r2SCAN run on Hf2 N3 Y1 [#164], neutral nitrogen vacancy finished: total magnetic moment change ΔM upon vacancy formation = 0.00 μB